First-principles data

DFT-r2SCAN gives the (12-30) Y3MnAlS7 surface (P6_3) (terminated by 2 S over S, from the bulk band edges) a conduction band minimum below the vacuum level of 4.18 eV.